Simulation summary

PBE0-D3(BJ)//ωB97X-D3(BJ) predicts that the gas-phase dissociation AlH(NEt2) → AlH + NEt2 (remark: not checked against measurements) has a bond dissociation energy at 0 K of 2.47 eV.
CCSD(T)//ωB97X-D3(BJ) predicts that the gas-phase dissociation TeH(SiH3) → TeH + SiH3 (remark: not checked against measurements) has a bond dissociation energy at 0 K of 2.59 eV.
PBE0-D3(BJ)//ωB97X-D3(BJ) gives the unimolecular gas-phase decomposition of TiCl₄(NH₃) to TiCl₄ + NH₃ (remark: not checked against measurements) a bond dissociation energy at 0 K of 0.67 eV.
r2SCAN-D4//ωB97X-D3(BJ) predicts that the gas-phase dissociation SiH3CH2SiH2Me → SiH3CH2SiH2 + CH3 (parent molecule: 1,3-disilabutane) (remark: not checked against measurements) has a bond dissociation energy at 0 K of 3.47 eV.
PBE0-D3(BJ)//ωB97X-D3(BJ) predicts that Br atom loss from gaseous GeOBr₂ to form GeOBr (remark: not checked against measurements) has a bond dissociation energy at 0 K of 2.71 eV.
r2SCAN-D4//ωB97X-D3(BJ) gives F atom loss from gaseous AlF₃ to form AlF₂ (remark: not checked against measurements) a bond dissociation energy at 0 K of 6.48 eV.
r2SCAN-D4//ωB97X-D3(BJ) gives the gas-phase dissociation MoOCl(NEtMe) → MoO(NEtMe) + Cl (remark: not checked against measurements; a ground state's spin is unsure) a bond dissociation energy at 0 K of 4.46 eV.
CCSD(T)//ωB97X-D3(BJ) gives the gas-phase dissociation SnCl(OH)2 → SnCl(OH) + OH (remark: not checked against measurements) a bond dissociation energy at 0 K of 1.76 eV.
ωB97M-V//ωB97X-D3(BJ) gives H atom loss from gaseous GeH₄ to form GeH₃ (remark: not checked against measurements) a bond dissociation energy at 0 K of 3.56 eV.
r2SCAN-D4//ωB97X-D3(BJ) gives O atom loss from gaseous HO₂ to form OH (parent molecule: hydroperoxyl radical) (remark: not checked against measurements) a bond dissociation energy at 0 K of 2.95 eV.
ωB97M-V//ωB97X-D3(BJ) predicts that H atom loss from gaseous (SiH₃)₂O to form SiH₂(OSiH₃) (remark: not checked against measurements) has a bond dissociation energy at 0 K of 3.97 eV.
PBE0-D3(BJ)//ωB97X-D3(BJ) gives the gas-phase dissociation OiPr → iPr + O (parent molecule: isopropoxyl radical) (remark: not checked against measurements) a bond dissociation energy at 0 K of 3.89 eV.
PBE0-D3(BJ)//ωB97X-D3(BJ) predicts that the gas-phase dissociation CF3COOH → CF3CO + OH (parent molecule: trifluoroacetic acid) (remark: not checked against measurements) has a bond dissociation energy at 0 K of 4.63 eV.
B2GP-PLYP-D3(BJ)//ωB97X-D3(BJ) gives the gas-phase dissociation GeMe(NH2) → Ge(NH2) + CH3 (remark: not checked against measurements) a bond dissociation energy at 0 K of 2.70 eV.
B2GP-PLYP-D3(BJ)//ωB97X-D3(BJ) gives the gas-phase dissociation TaCl4(acac) → TaCl3(acac) + Cl (acac: acetylacetonato) (remark: not checked against measurements) a bond dissociation energy at 0 K of 3.80 eV.
PBE0-D3(BJ)//ωB97X-D3(BJ) gives the gas-phase dissociation SiCl2(NMe2)2 → SiCl(NMe2)2 + Cl (remark: not checked against measurements) a bond dissociation energy at 0 K of 4.81 eV.
r2SCAN-D4//ωB97X-D3(BJ) predicts that the gas-phase dissociation SnCpMe3 → SnCpMe2 + CH3 (remark: not checked against measurements) has a bond dissociation energy at 0 K of 2.58 eV.
PBE0-D3(BJ)//ωB97X-D3(BJ) predicts that the gas-phase dissociation NbO(OH) → NbO + OH (remark: not checked against measurements) has a bond dissociation energy at 0 K of 4.50 eV.
PBE0-D3(BJ)//ωB97X-D3(BJ) gives the gas-phase dissociation ZrCpMe3 → ZrCpMe2 + CH3 (remark: not checked against measurements) a bond dissociation energy at 0 K of 2.99 eV.
r2SCAN-D4//ωB97X-D3(BJ) gives the unimolecular gas-phase decomposition of GeCl(NH₂)₃ to GeCl(NH₂)₂ + NH₂ (remark: not checked against measurements) a bond dissociation energy at 0 K of 3.41 eV.
PBE0-D3(BJ)//ωB97X-D3(BJ) gives the gas-phase dissociation Nb(NtBu)H → NbH + NtBu (remark: not checked against measurements) a bond dissociation energy at 0 K of 5.23 eV.
PBE0-D3(BJ)//ωB97X-D3(BJ) predicts that the gas-phase dissociation VOBr → VO + Br (remark: not checked against measurements) has a bond dissociation energy at 0 K of 3.70 eV.
B2GP-PLYP-D3(BJ)//ωB97X-D3(BJ) predicts that the gas-phase dissociation RuOF4 → RuOF3 + F (remark: not checked against measurements) has a bond dissociation energy at 0 K of 3.12 eV.
r2SCAN-D4//ωB97X-D3(BJ) predicts that H atom loss from gaseous IrO₂H₂ to form IrO₂H (remark: not checked against measurements) has a bond dissociation energy at 0 K of 2.03 eV.